{"compound": "Mg3Cd5Se8", "space_group": "Pm", "system": "As_Se defect (site 6 of 6), 1 of 16 replaced", "method": "B1WC", "computed energy of the lowest unoccupied state relative to the highest occupied state [eV]": 1.074, "total spin moment per cell [Bohr magnetons]": 1, "max. atomic spin moment ms [Bohr magnetons]": 0.288}
{"compound": "MgZn2WN4", "space_group": "I-42m", "system": "(100) surface, 4.7 Å film", "method": "HISS", "computed Eg (direct) [eV]": 1.591}
{"compound": "CdPbO3", "space_group": "R-3", "method": "HSE12", "computed largest energy gap near the Fermi level [eV]": 1.771, "computed energy of the lowest unoccupied state relative to the highest occupied state [eV]": 1.771}
{"compound": "Y8As3Te4S", "space_group": "R-3m", "method": "r2SCAN", "formation energy per atom [eV/atom]": -1.82}